tetragonal lead metastannate (P4mm) by rev-vdW-DF2 (remark: doubtful; without LO-TO splitting) => top zone-centre optical mode 635 cm-1